Computed values

Within r²SCAN+rVV10, the reaction O-H* + Hf(OtBu)4 → O-Hf(OtBu)3* + tBuOH (Hf(OtBu)4 = tetrakis(tert-butoxo)hafnium) at a full inhibitor layer of acetylacetone (enol) (bound by Hacac + OH* → C5H7O2* + H2O; 3.3 per nm²), less one molecule per cell, on amorphous HfO2 with 6.7 OH per nm² (1.19 nm² cell) (remark: not checked against measurements; a surface atom is drawn up, over an unknown barrier; an unconfirmed saddle; one patch of a glass that a learned potential made) is found to have a ΔE$_{TS}$ (vs. separated reactants) of 1.09 eV and a ΔE$_{TS}$, inhibited minus uninhibited surface, each at its best site of 3.16 eV.

the gas-phase dissociative electron attachment e⁻ + SiCl2(py) → SiCl(py)⁻ + Cl (py: pyridine) was studied in PBE0-D3(BJ)//ωB97X-D3(BJ) (remark: not checked against measurements), where its 0 K thermochemical threshold energy equals 3.04 eV.